Relaxed structures from a DFT study of the reaction AsH2C(CH3)3(g) → AsHC(CH3)3* + H* (dissociative adsorption; AsHC(CH3)3 goes to the Ga atom and H to the As atom) at two bonded surface atoms (bare Ga and bare As) on clean GaAs(111)A-2×2

They can include metastable forms and reference structures, such as a clean host or a free molecule. Learned potentials proposed many of the starting structures, and made any amorphous part.

A slab (As49C4Ga45H20), relaxed in r2SCAN+rVV10 with the first 33 atoms held:
118
Lattice="13.834 0 0 6.917 11.9806 0 0 0 30" pbc="T T F"
H 6.917 0 6
H 3.458 1.997 6
H 10.375 1.997 6
H 13.834 3.994 6
H 3.459 5.99 6
H 10.376 5.99 6
H 6.917 7.987 6
H 10.376 9.984 6
H 17.293 9.984 6
As 0 0 7.53
As 6.917 0 7.53
As 3.458 1.997 7.53
As 10.375 1.997 7.53
As 6.917 3.994 7.53
As 13.834 3.994 7.53
As 3.459 5.99 7.53
As 10.376 5.99 7.53
As 6.917 7.987 7.53
As 13.834 7.987 7.53
As 10.376 9.984 7.53
As 17.293 9.984 7.53
Ga 2.306 0 8.345
Ga 9.223 0 8.345
Ga 5.764 1.997 8.345
Ga 12.681 1.997 8.345
Ga 2.306 3.994 8.345
Ga 9.223 3.994 8.345
Ga 5.764 5.99 8.345
Ga 12.681 5.99 8.345
Ga 9.223 7.987 8.345
Ga 16.14 7.987 8.345
Ga 5.764 9.984 8.345
Ga 12.681 9.984 8.345
As 2.359 0.001 10.794
As 9.221 0.001 10.766
As 5.736 1.95 10.796
As 12.652 2.044 10.793
As 2.305 3.993 10.767
As 9.276 3.994 10.795
As 12.653 5.944 10.796
As 5.737 6.036 10.795
As 9.222 7.989 10.766
As 16.196 7.985 10.792
As 19.57 9.938 10.796
As 12.654 10.032 10.794
Ga 11.546 0.001 11.563
Ga 8.059 2.014 11.567
Ga 14.975 1.98 11.562
Ga 4.629 3.993 11.569
Ga 8.061 5.975 11.563
Ga 14.978 6.006 11.563
Ga 11.547 7.989 11.562
Ga 8.06 10.002 11.564
Ga 14.979 9.963 11.558
Ga 4.61 0 11.724
Ga 11.527 3.993 11.721
Ga 4.612 7.986 11.721
As 11.512 0.002 14.018
As 1.164 2.01 14.012
As 8.07 1.981 14.02
As 4.594 3.988 14.023
As 8.075 6.002 14.014
As 14.995 5.976 14.017
As 11.514 7.991 14.016
As 8.077 9.973 14.018
As 14.993 9.997 14.005
As 4.608 0.001 14.14
As 11.526 3.993 14.14
As 4.611 7.987 14.14
Ga 13.834 0.005 14.792
Ga 6.914 3.993 14.8
Ga 13.838 7.989 14.789
Ga 3.445 2.012 14.939
Ga 10.356 1.976 14.922
Ga 13.859 3.99 14.918
Ga 3.448 5.965 14.925
Ga 10.363 6.015 14.917
Ga 6.943 7.988 14.919
Ga 10.363 9.965 14.928
Ga 17.276 10.005 14.918
Ga 13.851 11.973 14.921
As 13.835 0.009 17.293
As 6.927 4.016 17.283
As 13.839 7.995 17.29
Ga 2.487 0.014 17.438
As 10.228 1.767 17.417
Ga 12.596 2.159 17.437
As 3.313 2.254 17.403
Ga 9.406 4.021 17.428
As 14.132 4 17.408
As 3.323 5.749 17.419
Ga 12.602 5.842 17.427
Ga 5.688 6.158 17.438
As 10.243 6.262 17.406
As 7.217 8.002 17.409
Ga 16.322 7.996 17.435
As 10.232 9.744 17.421
Ga 19.512 9.838 17.429
Ga 12.598 10.146 17.43
As 17.15 10.245 17.408
As 14.133 11.973 17.375
Ga 5.698 1.863 17.664
H 8.513 0.748 20.067
H 8.419 3.268 20.143
As 5.722 1.936 20.288
H 4.966 0.766 20.875
H 4.904 3.02 20.951
C 8.171 0.714 21.103
C 8.099 3.22 21.186
H 14.539 11.762 21.25
H 7.505 4.111 21.405
C 7.33 1.933 21.471
H 9.055 0.685 21.748
H 8.996 3.252 21.812
C 6.887 1.874 22.927
H 6.325 0.963 23.142
H 6.269 2.732 23.199
H 7.771 1.881 23.573

A slab (As49C4Ga45H20), relaxed in r2SCAN+rVV10 with the first 33 atoms held:
118
Lattice="13.834 0 0 6.917 11.9806 0 0 0 30" pbc="T T F"
H 6.917 0 6
H 3.458 1.997 6
H 10.375 1.997 6
H 13.834 3.994 6
H 3.459 5.99 6
H 10.376 5.99 6
H 6.917 7.987 6
H 10.376 9.984 6
H 17.293 9.984 6
As 0 0 7.53
As 6.917 0 7.53
As 3.458 1.997 7.53
As 10.375 1.997 7.53
As 6.917 3.994 7.53
As 13.834 3.994 7.53
As 3.459 5.99 7.53
As 10.376 5.99 7.53
As 6.917 7.987 7.53
As 13.834 7.987 7.53
As 10.376 9.984 7.53
As 17.293 9.984 7.53
Ga 2.306 0 8.345
Ga 9.223 0 8.345
Ga 5.764 1.997 8.345
Ga 12.681 1.997 8.345
Ga 2.306 3.994 8.345
Ga 9.223 3.994 8.345
Ga 5.764 5.99 8.345
Ga 12.681 5.99 8.345
Ga 9.223 7.987 8.345
Ga 16.14 7.987 8.345
Ga 5.764 9.984 8.345
Ga 12.681 9.984 8.345
As 2.359 0 10.795
As 9.223 0.002 10.766
As 5.738 1.951 10.795
As 12.652 2.044 10.794
As 9.277 3.994 10.796
As 16.138 3.994 10.765
As 12.652 5.943 10.794
As 5.738 6.036 10.795
As 9.223 7.987 10.766
As 16.193 7.988 10.795
As 5.737 9.935 10.792
As 12.654 10.032 10.793
Ga 8.061 2.014 11.569
Ga 14.976 1.98 11.561
Ga 4.628 3.993 11.561
Ga 8.061 5.973 11.568
Ga 14.975 6.007 11.562
Ga 11.548 7.989 11.562
Ga 8.06 9.999 11.563
Ga 14.977 9.97 11.563
Ga 18.466 11.978 11.56
Ga 4.612 0 11.721
Ga 11.528 3.993 11.726
Ga 4.612 7.986 11.721
As 11.512 0.002 14.009
As 8.083 1.987 14.022
As 14.992 2.009 14.015
As 4.597 3.994 14.013
As 8.083 6.002 14.022
As 14.992 5.979 14.015
As 11.51 7.983 14.012
As 8.077 9.968 14.017
As 14.994 10 14.017
As 4.612 0.001 14.139
As 11.528 3.995 14.144
As 4.612 7.987 14.139
Ga 6.917 3.994 14.795
Ga 13.829 7.99 14.788
Ga 20.747 11.977 14.788
Ga 6.944 0.005 14.925
Ga 3.444 2.019 14.917
Ga 10.371 1.976 14.932
Ga 13.858 3.993 14.922
Ga 3.444 5.967 14.918
Ga 10.368 6.01 14.941
Ga 6.943 7.982 14.925
Ga 10.366 9.959 14.918
Ga 17.282 10.008 14.918
As 13.827 -0.001 17.29
As 6.892 3.997 17.279
As 13.828 7.994 17.29
As 7.194 0.011 17.42
As 10.232 1.733 17.392
Ga 5.656 1.851 17.439
Ga 12.585 2.149 17.422
As 3.294 2.247 17.406
As 14.118 3.997 17.413
As 17.128 5.739 17.407
Ga 12.585 5.844 17.427
Ga 5.656 6.141 17.439
As 10.23 6.242 17.403
As 7.195 7.983 17.419
Ga 16.309 7.989 17.427
As 10.221 9.728 17.408
Ga 19.501 9.829 17.434
Ga 12.583 10.142 17.434
As 17.139 10.238 17.408
Ga 9.393 11.976 17.427
Ga 9.372 3.984 17.668
H 12.032 4.263 20.037
As 9.041 4.009 20.27
H 11.141 1.908 20.435
H 8.485 5.305 20.811
H 8.001 3.094 20.876
C 11.718 4.556 21.042
H 11.468 5.62 21.026
C 10.904 2.218 21.456
C 10.552 3.702 21.533
H 12.576 4.422 21.708
H 10.088 1.59 21.818
H 11.782 2.023 22.079
C 10.142 4.092 22.946
H 9.894 5.153 23.015
H 9.282 3.515 23.291
H 10.973 3.896 23.631

A slab (As49C4Ga45H20), relaxed in r2SCAN+rVV10 with the first 33 atoms held:
118
Lattice="13.834 0 0 6.917 11.9806 0 0 0 30" pbc="T T F"
H 6.917 0 6
H 3.458 1.997 6
H 10.375 1.997 6
H 13.834 3.994 6
H 3.459 5.99 6
H 10.376 5.99 6
H 6.917 7.987 6
H 10.376 9.984 6
H 17.293 9.984 6
As 0 0 7.53
As 6.917 0 7.53
As 3.458 1.997 7.53
As 10.375 1.997 7.53
As 6.917 3.994 7.53
As 13.834 3.994 7.53
As 3.459 5.99 7.53
As 10.376 5.99 7.53
As 6.917 7.987 7.53
As 13.834 7.987 7.53
As 10.376 9.984 7.53
As 17.293 9.984 7.53
Ga 2.306 0 8.345
Ga 9.223 0 8.345
Ga 5.764 1.997 8.345
Ga 12.681 1.997 8.345
Ga 2.306 3.994 8.345
Ga 9.223 3.994 8.345
Ga 5.764 5.99 8.345
Ga 12.681 5.99 8.345
Ga 9.223 7.987 8.345
Ga 16.14 7.987 8.345
Ga 5.764 9.984 8.345
Ga 12.681 9.984 8.345
As 2.361 0.002 10.794
As 9.22 0.001 10.767
As 5.737 1.95 10.796
As 12.65 2.044 10.791
As 2.306 3.994 10.766
As 9.276 3.994 10.796
As 12.654 5.944 10.796
As 5.738 6.037 10.794
As 9.223 7.988 10.766
As 16.195 7.987 10.793
As 5.737 9.938 10.796
As 12.655 10.03 10.793
Ga 11.545 0.001 11.563
Ga 8.059 2.013 11.569
Ga 14.972 1.981 11.557
Ga 4.631 3.994 11.566
Ga 8.061 5.975 11.563
Ga 14.979 6.007 11.564
Ga 11.548 7.988 11.564
Ga 8.062 10.003 11.562
Ga 14.978 9.965 11.563
Ga 11.528 3.994 11.722
Ga 4.612 7.986 11.721
Ga 11.53 11.979 11.723
As 11.51 0.001 14.017
As 8.073 1.98 14.024
As 14.993 2.011 14.004
As 4.597 3.987 14.019
As 8.076 6.001 14.015
As 14.996 5.978 14.019
As 11.514 7.988 14.018
As 8.079 9.975 14.016
As 14.992 10.001 14.013
As 11.529 3.993 14.141
As 4.611 7.985 14.14
As 11.531 11.977 14.139
Ga 13.833 0.006 14.788
Ga 6.917 3.992 14.801
Ga 13.838 7.991 14.792
Ga 3.443 2.007 14.915
Ga 10.359 1.976 14.926
Ga 13.863 3.991 14.92
Ga 3.449 5.963 14.923
Ga 10.363 6.013 14.92
Ga 6.945 7.989 14.916
Ga 10.365 9.963 14.927
Ga 17.276 10.004 14.918
Ga 13.855 11.978 14.94
As 13.833 0.012 17.289
As 6.925 4.017 17.284
As 13.836 7.998 17.293
Ga 2.482 0.008 17.426
As 7.214 0.008 17.405
As 10.23 1.762 17.419
As 3.3 2.249 17.367
Ga 12.595 2.163 17.436
Ga 9.402 4.012 17.441
As 14.132 4.005 17.412
As 3.331 5.754 17.42
Ga 12.597 5.845 17.431
Ga 5.696 6.168 17.426
As 10.237 6.257 17.408
As 7.221 8.013 17.406
Ga 16.319 7.997 17.438
As 10.235 9.743 17.421
Ga 19.51 9.843 17.426
Ga 12.6 10.154 17.438
As 17.148 10.246 17.407
Ga 5.68 1.874 17.664
H 3.21 3.631 20.048
H 5.403 4.904 20.097
As 5.703 1.928 20.29
H 5.088 0.675 20.871
H 7.045 1.794 20.972
C 3.364 3.351 21.091
C 5.52 4.635 21.149
H 2.871 2.391 21.264
H 6.587 4.62 21.383
C 4.845 3.302 21.458
H 2.865 4.098 21.717
H 5.055 5.424 21.749
C 5.034 2.917 22.919
H 4.567 1.956 23.145
H 6.089 2.861 23.193
H 4.562 3.675 23.554
